Calculated properties

Calculations on trigonal MgZn2F6 (P-31m) with DD-RSH-CAM yield a calculated smallest direct gap of 12.09 eV.

Calculations on rhombohedral Cs2Na2CdP2 (R-3m) with GGA-PBEsol yield a calculated smallest direct gap of 0.959 eV.

Calculations on trigonal Ba2ZnF6 (P-3m1) with HSE yield a calculated smallest direct gap of 8.342 eV.

With HSE, we obtain for rhombohedral Rb3CrO3F3 (R3) a calculated smallest direct gap of 4.152 eV.

With PBE0, we obtain for tetragonal SiGeO4 (I41md) a calculated smallest direct gap of 6.025 eV.

Calculations on zinc-blende ZnS (F-43m) (+2.25% shear strain between [110] and [001]) with r2SCAN+D3(BJ)-ATM yield a calculated smallest direct gap of 2.684 eV. In experiments on unstrained ZnS (zincblende, F-43m), the band gap is 3.8 eV (direct).

Calculations on trigonal RaSrPd2O6 (P3m1) with PBEsol0 yield a calculated smallest direct gap of 4.340 eV.

With mBJ, we obtain for orthorhombic Mg3HgO4 (Pmmm) a calculated smallest direct gap of 2.757 eV.